DFT results

[DFT-PBE] MoSi3C4 (Cm), Ga substituting for Si (site 5 of 6), 1 in 12: energy of substitution = 1.28 eV
[DFT-PBE] ordered YCI0.5Br0.5, phosphorus substituting for bromine in a sheet, 1 in every 4 substituted: energy of substitution = 3.14 eV
[DFT-r2SCAN] HgMg4ZnS4Se2 (No. 8), nitrogen substituting for sulfur (site 1 of 4), 1 in every 8 substituted (remark: doubtful): energy of substitution = 3.94 eV
[PBE+D3(BJ)] TaWS2Se2 (No. 187), niobium substituting for tantalum, 1 in every 4 substituted: energy of substitution = -0.03 eV
[PET-MAD-S 1.6 (machine-learned potential)] Hf3P2 (No. 62), tungsten substituting for hafnium (site 1 of 3), 1 in every 24 substituted: energy of substitution = 2.01 eV
[DFT-PBEsol] FeNiAs4 (No. 166), cobalt substituting for iron, 1 in every 4 substituted: energy of substitution = -0.27 eV
[PBE+D3(BJ)] ordered SnS1.75Se0.25 (No. 6), antimony substituting for tin (site 4 of 4), 1 in every 8 substituted: energy of substitution = 0.96 eV
[DFT-r2SCAN] Fe2CoNi2 (No. 139), aluminum substituting for nickel, 1 in every 10 substituted (remark: doubtful: it includes the strain energy of another functional's geometry): energy of substitution = -0.99 eV
[DFT-PBE] ordered In0.2Ga0.2Al0.6N (No. 160), zinc substituting for indium, 1 in every 4 substituted: energy of substitution = 0.19 eV
[DFT (LDA)] InAl2N3 (No. 156), cadmium substituting for aluminum (site 2 of 4), 1 in every 12 substituted (remark: doubtful: it includes the strain energy of another functional's geometry): energy of substitution = 5.34 eV
[RPBE] HfMoC (P3m1), Mn substituting for Hf, 1 in 9 (remark: doubtful: it includes the strain energy of another functional's geometry): energy of substitution = 1.46 eV
[PET-MAD-S 1.6 (machine-learned potential)] NbW3S2Se6 (P3m1), Te substituting for Se (site 1 of 6), 1 in 18 (remark: doubtful: it includes the strain energy of another functional's geometry): energy of substitution = 0.91 eV
[PBE+D3(BJ)] SnPtS2Se2 (No. 156), antimony substituting for sulfur (site 2 of 2), 1 in every 8 substituted: energy of substitution = 1.57 eV
[DFT (LDA)] Ge3SSeTe (Cm), Sb substituting for Se, 1 in 4 (remark: doubtful: it includes the strain energy of another functional's geometry): energy of substitution = 1.01 eV
[PET-OMat-S+D3(BJ) (machine-learned potential)] ordered GaSe0.75S0.25 (No. 156), antimony substituting for selenium (site 2 of 3), 1 in every 12 substituted: energy of substitution = 1.98 eV
[PET-OMat-S (machine-learned potential)] Zn3InGaO6 (No. 160), germanium substituting for indium, 1 in every 4 substituted: energy of substitution = 0.95 eV